Calculated properties

## silicon, substitutional vanadium atom, charge 0, spin 1/2, about D2d symmetry, nucleus: Si with 4 Si at 2.36 Å, 5.94 Å from the atom with the most spin, mean of 4 alike
HSE06 results
remark: the ground state is unsure; sensitive to the k-mesh; the isotropic part lacks core polarization
isotropic part of the ²⁹Si hyperfine tensor: 4.73 MHz
anisotropic ²⁹Si hyperfine constant b (A∥ = a + 2b): 1.29 MHz